A Cu substitutional on Fe (site 3 of 3) in Ni11CoFe4 [P4/mmm] (12.5% Cu-doped) was studied in GGA-PBEsol, where its length of lattice vector a equals 3.487 angstrom, its length of lattice vector c equals 13.96 angstrom, its average bond length at the dopant site (12 nearest neighbors) equals 2.474 angstrom and its atomic volume change ΔΩ/Ω0 equals 0.085 %. Within r²SCAN, Ni6Ru2Si3Ge [Pm] is found to have an electronic DOS in a window of about ±0.4 eV centered on the Fermi energy of 0.578 states/eV per atom and a mixing energy relative to RuNi3Ge2 and RuNi3Si2 in the Pmc21 structure of -6.903 meV per atom.